Calculated properties

## Br–Tc pair (neutral atoms, isolated), lowest electronic state found, unrestricted calculation
scalar-relativistic r²SCAN results
net unpaired electron count at an internuclear distance of 1.3 Å: 0.00
net unpaired electron count at an internuclear distance of 1.4 Å: 0.00
net unpaired electron count at an internuclear distance of 1.5 Å: 2
net unpaired electron count at an internuclear distance of 1.6 Å: 4
net unpaired electron count at an internuclear distance of 1.8 Å: 4
net unpaired electron count at an internuclear distance of 2 Å: 4

## Si-terminated TiSi(210) (unit cell with b < c < a) with an adsorbed layer of CH₃C, periodic surface cell of 0.97 square nanometres
r²SCAN+rVV10//rev-vdW-DF2 results
remark: not checked against measurements; a forced packing, past saturation
average formation energy per adsorbate with respect to CH₄ and H₂ gases, 11.3 adsorbates/nm²: 3.02 eV

## baddeleyite (ZrO₂), zirconium–oxygen divacancy, charge -1, spin 1/2, on the O site with 3 Zr at a mean 2.09 Å, about C1 symmetry, nucleus: O with 2 Zr at 2.15 to 2.22 Å, with the most spin
HSE results
remark: this charge is never the stable one
Fermi contact hyperfine coupling a_iso of ¹⁷O: -42.6 MHz
axial component of the ¹⁷O hyperfine tensor, (A∥ − A_iso)/2: -130 MHz
nuclear quadrupole coupling constant of ¹⁷O: -15.4 MHz
η_EFG: 0.08
site spin magnetisation (Voronoi-cell integration): 0.896 electrons
s-projected spin magnetization within the atom's PAW sphere: 0.012 electrons

## InGaZnO₄ quenched into the amorphous state at 3 K ps⁻¹, O atom (bonded to 1 In and 2 Ga; 2.37 Å from the defect) at an O vacancy holding one H (charge -1; as H on metal; the missing O was bonded to 2 In, 1 Ga and 1 Zn; nearest metals Zn at 1.7 Å, Ga at 1.7 Å, In at 2.0 Å, In at 2.3 Å and Zn at 3.2 Å)
r²SCAN results
remark: such values missed their lab check; a learned potential made the glass; it may ionize in a larger cell; metals trap two of the electrons, and in HSE06 such forms are almost never as stable as charge +1
oxygen-17 quadrupolar coupling C_Q: 3.71 MHz
quadrupolar asymmetry: 0.82

## Ir(111) with Si in a quarter of its top layer
r²SCAN+rVV10 results
remark: the added element's arrangement is assumed
workfunction: 5.4 eV

## the product complex of the gas-phase protolysis NbF5 + HCl → NbClF4 + HF, singlet
ωB97M-V//ωB97X-D3(BJ) results
remark: not checked against measurements
ΔH(298 K) relative to separated reactants: 1.2 kJ/mol

## Mg–Tl pair (neutral atoms, isolated), lowest-energy electronic state found
scalar-relativistic r²SCAN results
energy gap between the two lowest electronic configurations found at 0.25 Å: 0.06 eV
energy gap between the two lowest electronic configurations found at 0.35 Å: 0.46 eV
energy gap between the two lowest electronic configurations found at 0.45 Å: 0.15 eV
energy gap between the two lowest electronic configurations found at 0.9 Å: 0.68 eV
energy gap between the two lowest electronic configurations found at 1 Å: 0.98 eV
energy gap between the two lowest electronic configurations found at 1.3 Å: 0.97 eV

## In₄Sr [I4/mmm, tetragonal], structure optimized with r2SCAN
HSE results
areal ballistic conductance for transport normal to the (001) plane: 0.149 ×10¹⁵ S/m²
areal ballistic conductance for transport normal to the (100) plane: 0.313 ×10¹⁵ S/m²
areal ballistic conductance for transport normal to the (110) plane: 0.303 ×10¹⁵ S/m²
areal ballistic conductance for transport normal to the (101) plane: 0.295 ×10¹⁵ S/m²
areal ballistic conductance for transport normal to the (111) plane: 0.294 ×10¹⁵ S/m²